DFT results

[r2SCAN+rVV10] tetragonal Al2ZnTi(111) in #123: γ_surf = 1.84 J/m^2